formula & space group & case & method & ΔHf [eV/atom] \\
\hline
YIrB (yttrium iridium boride) & #14 & - & DFT (r2SCAN) & -0.8 \\
LaFeGeSi & #63 & - & DFT (r2SCAN) & -0.5 \\
PdIn₂Se₄ (palladium indium selenide) & #15 & - & r2SCAN+rVV10 & -0.5 \\
TaWS₅ (tantalum tungsten sulfide) & #11 & without spin polarization & r2SCAN+rVV10 & -0.9 \\
CsCuPoTe3 & P212121 & - & r2SCAN+rVV10 & -0.4 \\
Ta₄Ge (tantalum germanide) & #139 & - & DFT (r2SCAN) & -0.1 \\
Ti₂Si₅ (titanium silicide) & #63 & - & DFT (r2SCAN) & -0.2 \\
Cu₃GeSi₂O₉ & #51 & - & r2SCAN+U & -1.9 \\
Fe₂O(PO₄) & #109 & - & r2SCAN+U & -2.1 \\
La2NiO5 & Cm & - & r2SCAN+U & -2.7 \\
Li3Co2Pt7Ga4 & P4/nmm & - & DFT (PBEsol) & -0.6 \\
Ca-Ni compound Ca₇Ni₁₃ & #187 & - & DFT (r2SCAN) & -0.1 \\
CuTaF₈ (copper tantalum fluoride) & #2 & without spin polarization & r2SCAN+rVV10 & -2.7 \\
BaTe2O7 & P2/c & - & DFT (r2SCAN) & -1.6 \\
Sr5P2O2 & Pmn21 & - & DFT (r2SCAN) & -1.9 \\
BiGeRuO₆ & #149 & - & r2SCAN+rVV10 & -1.5 \\
MgSb₅ (magnesium antimonide) & #12 & - & r2SCAN+rVV10 & 0.0 \\
InThMo₂N₅ (indium thorium molybdenum nitride) & #143 & - & r2SCAN+rVV10 & -0.8 \\
Y2AgCuO4 & Pmm2 & - & DFT (r2SCAN) & -2.5 \\
Cu₂Hf₂O₅ (copper hafnium oxide) & #2 & - & DFT (r2SCAN) & -2.6 \\
IrMoO₆ (iridium molybdenum oxide) & #14 & - & DFT (r2SCAN) & -1.3 \\
Nb₁₁Tc₇O₅₂ (niobium technetium oxide) & #143 & - & DFT (r2SCAN) & -2.2 \\
Ca3RuInP4 & Cmc21 & - & DFT (r2SCAN) & -1.1 \\
NiFeHfO₅ (nickel iron hafnium oxide) & #14 & - & r2SCAN+U & -2.2 \\